Computed values

When MgLa2O4 (I4/mmm) is calculated with PBE, the reciprocal of the direction-averaged inverse hole effective mass is 1.977 m_0.
We ran PBEsol on K2SbNbO6 (Pm) (+3% shear strain between [100] and [010]) (remark: doubtful: it relaxed to a cell whose proportions differ from the given one's by over 8%) and found that its reciprocal of the direction-averaged inverse hole effective mass is 1.210 m_0, its strain energy per atom is 3.637 meV per atom and its shear stress component is 2.931 GPa.
We ran PBE on monoclinic HfZrO4 (HZO) (C2/m, No. 12) (-1% biaxial strain in the (010) plane) and found that its reciprocal of the direction-averaged inverse hole effective mass is 0.711 m_0, its strain energy per atom is 2.919 meV per atom and its mean in-plane normal stress in the tension-positive convention is -4.148 GPa.
We ran WC on trigonal scandium indium gallium nitride (ScInGaN3) (P3m1, No. 156) (-2.4% biaxial strain in the (10-10) plane) (remark: doubtful) and found that its reciprocal of the direction-averaged inverse hole effective mass is 0.668 m_0.
We ran rev-vdW-DF2 on SnZnTe2 (Pmn21) and found that its reciprocal of the direction-averaged inverse hole effective mass is 0.401 m_0.
We ran rev-vdW-DF2 on hexagonal PbMgSSe (P-6m2, No. 187) and found that its reciprocal of the direction-averaged inverse hole effective mass is 0.566 m_0.
When hexagonal MoSSe (P-6m2, No. 187) (-2.25% biaxial strain in the (0001) plane) is calculated with LDA (remark: doubtful), the reciprocal of the direction-averaged inverse hole effective mass is 0.990 m_0.
We ran PBE on rhombohedral InGaScAlO6 (R3, No. 146) (+3% uniaxial strain along [0001]) (remark: doubtful) and found that its reciprocal of the direction-averaged inverse hole effective mass is 1.834 m_0.